Computed values

HSE06 hybrid DFT predicts that an added S atom (bonded to 3 Al at 2.16 to 2.29 Å; 5.3 Å into the amorphous Al2O3 from the interface) at an O vacancy with added S (charge 0; 5.3 Å into the amorphous Al2O3 from the interface) in a stack of a-Al$_2$O$_3$ on a-InGaZnO$_4$ (remark: one small model of the interface) has a ground-state S partial charge from intrinsic atomic orbitals of -0.40 e.
HSE06 on HSE06+D3(BJ) geometries gives an S atom (bonded to 3 Mo at 2.35 to 2.36 Å; 1.0 Å from the defect's centre; 1.6 Å into the monolayer MoS2 from the interface) at an S vacancy (charge 0; 1.5 Å into the monolayer MoS2 from the interface) in a stack of amorphous SiO$_2$ on single-layer MoS$_2$ (remark: one small model of the interface; includes a wider rearrangement of the stack; atoms move off their sites) a ground-state S partial charge from intrinsic atomic orbitals of -0.17 e.